| compound | system | theory | remark | open-circuit LA velocity along c, vL^D [km/s] |
|---|---|---|---|---|
| wurtzite Al0.83Sc0.17N alloyed with Ga at 16.7% of the cation sites | stress-free, one quasi-random Al32Sc8Ga8N48 cell | r²SCAN+rVV10 | - | 9.30 |
| wurtzite Al0.83Sc0.17N alloyed with Lu at 8.33% of the cation sites | stress-free, one quasi-random Al36Sc8Lu4N48 cell | r²SCAN | - | 8.47 |
| (Ca, Hf)-codoped w-GaN with Ca on 16.7% and Hf on 16.7% of cation sites | (0001) film at +2% biaxial strain, one quasi-random Ga32Ca8Hf8N48 cell | r²SCAN | not checked against measurements | 5.92 |
| wurtzite ZnO with Cd on 25% of the cation sites | (0001) film at +2% biaxial strain, one quasi-random Zn36Cd12O48 cell | LDA | not checked against measurements; the gap is narrow, which makes responses unsure | 5.52 |
| Hf-doped wurtzite AlN with Hf on 6.25% of cation sites and charge-compensating vacancies on 2.08% of cation sites | (0001) film at 0% biaxial strain, one quasi-random Al44Hf3N48 cell | LDA | not checked against measurements | 9.38 |
| (Zn, Si)-codoped w-GaN with Zn on 16.7% and Si on 16.7% of cation sites | stress-free, one quasi-random Ga32Zn8Si8N48 cell | LDA | not checked against measurements | 8.34 |
| wurtzite AlN alloyed with Lu at 33.3% of the cation sites | (0001) film at -2% biaxial strain, one quasi-random Al32Lu16N48 cell | LDA | not checked against measurements | 6.71 |
| wurtzite AlN alloyed with Ga at 50% of the cation sites | stress-free, one quasi-random Al24Ga24N48 cell | r²SCAN+rVV10 | - | 9.35 |